monoclinic BaFe2(SeO3)4(001) surface (P2/c), top layer O (out of SeO), then a half layer of Ba, Se (out of SeO) and O by r²SCAN+U => local magnetic moment of the topmost Fe atoms 3.93 μB
tetragonal BaCe2ZnS5(101) surface (I4/mcm), top layer a half layer of S, then S and Ce by r²SCAN => local magnetic moment of the topmost Ce atoms 0.99 μB
monoclinic VSiO3(010) surface (C2/c), top layer VO2, then VSi2O2 by r²SCAN+U => local magnetic moment of the topmost V atoms 2.25 μB
tetragonal PdPt2(101) surface (I4/mmm), top layer a half layer of Pd, then Pt by r²SCAN => local magnetic moment of the topmost Pd atoms 0.00 μB, local magnetic moment of the topmost Pt atoms 0.00 μB
YbCuW2O8 (P2/c), (011) surface, ending in O (out of CuO) over half a plane of O, Cu (out of CuO) and W by r²SCAN => local magnetic moment of the topmost Yb atoms 0.72 μB
tetragonal CaMnSn(101) surface (P4/nmm), top layer Ca, then Mn by r²SCAN => local magnetic moment of the topmost Mn atoms 4.23 μB
thortveitite-type Mn2P2O7(11-1) surface (C2/m), top layer a half layer of O, then a half layer of O and P by r²SCAN+U => local magnetic moment of the topmost Mn atoms 4.11 μB
orthorhombic Co2SiO4(100) surface (Pnma), top layer Co, then 2 O by r²SCAN+U => local magnetic moment of the topmost Co atoms 2.40 μB
cubic Laves phase YCo2(100) surface, top layer a half layer of Y, then 2 Co by r²SCAN => local magnetic moment of the topmost Y atoms 0.30 μB, local magnetic moment of the topmost Co atoms 1.63 μB
monoclinic K4Fe2O5(010) surface (P2_1/c), top layer O, then O and KFe by r²SCAN+U => local magnetic moment of the topmost Fe atoms 3.40 μB
Ba2CuWO6 (I4/mmm), (101) surface, ending in half a plane of Cu over BaO2 by r²SCAN => local magnetic moment of the topmost Cu atoms 0.54 μB
CoNiSi (Pnma), (100) surface, ending in Co over Ni by r²SCAN => local magnetic moment of the topmost Co atoms 1.61 μB
orthorhombic Mn3Co(011) surface (Immm), top layer a half layer of Mn, then Mn and Co by r²SCAN => local magnetic moment of the topmost Mn atoms 3.99 μB, local magnetic moment of the topmost Co atoms 1.69 μB
CaCu5-type ThFe5(10-11) surface, top layer a half layer of Fe, then Fe and ThFe2 by r²SCAN => local magnetic moment of the topmost Fe atoms 2.98 μB, local magnetic moment of the topmost Th atoms 0.38 μB
orthorhombic BaFeF4(110) surface (Cmc2_1), top layer F, then Ba by r²SCAN+U => local magnetic moment of the topmost Fe atoms 3.37 μB
triclinic BaCoS2(001) surface (P-1), top layer BaCoS2, then BaCoS2, pattern: 2 of 2 that end so by r²SCAN => local magnetic moment of the topmost Co atoms 2.29 μB